DFT results

CeNI [P4/nmm] by HSE06+D3(BJ) => C13 21.97 GPa, C33 39.46 GPa, C44 22.19 GPa, Hill-averaged Poisson ratio 0.204
ordered Mg<sub>0.25</sub>Cd<sub>0.75</sub>Te [P3m1], -1% [1-100] uniaxial strain by r2SCAN (remark: without LO-TO splitting) => highest optical phonon frequency at Γ 259 cm^-1
Hf2ZnAl3 [R-3m] by PBEsol => lowest q = 0 optical phonon frequency ν<sub>opt</sub> (minus sign if imaginary) 115.3 cm^-1
HfTiNbN<sub>3</sub> [I4mm] by HSE12s => D(E) averaged from about 0.4 eV below to about 0.4 eV above E<sub>F</sub> 0.318 states/eV per atom
AgCNSe [Pnnm] by r2SCAN => ΔE<sub>f</sub> 0.27 eV/atom
CoPt<sub>7</sub> [Fm-3m] by r2SCAN (remark: doubtful) => D(E) averaged from about 0.2 eV below to about 0.2 eV above E<sub>F</sub> 0.970 states/eV per atom, near-E<sub>F</sub> spin polarization -15.12 %
Hf4LiCu [Cmmm] by PBEsol (remark: without LO-TO splitting) => highest optical phonon frequency at Γ 438 cm^-1
SnPb<sub>3</sub>SeTe<sub>3</sub> [R3m] by PET-OMAD-S (machine-learned potential) => Hill-averaged shear modulus G<sub>H</sub> 20.83 GPa, E<sub>VRH</sub> 53.41 GPa, C11 68.83 GPa, C12 19.24 GPa, C13 34.71 GPa, C33 52.34 GPa
GaAl3N3As [Cm], at 6 GPa by r2SCAN => D(E) averaged from about 0.2 eV below to about 0.2 eV above E<sub>F</sub> 0.061 states/eV per atom
Lu<sub>2</sub>O<sub>2</sub>Te [P-3m1], (10-10) plane strained biaxially by -0.5% by PBEsol => volume per atom 17.3 Å³ per atom
HfSe<sub>2</sub>I<sub>2</sub> [C2/m] by r2SCAN+D3(BJ)-ATM => ΔE<sub>f</sub> -1.11 eV/atom
CuAlI<sub>4</sub> [I-4] by r2SCAN => lowest q = 0 optical phonon frequency ν<sub>opt</sub> (minus sign if imaginary) 39.96 cm^-1, relative permittivity ε<sub>r</sub> (electronic contribution, averaged over directions) 4.005, directionally averaged long-wavelength refractive index 2.001, birefringence (n<sub>e</sub> − n<sub>o</sub>) 0.061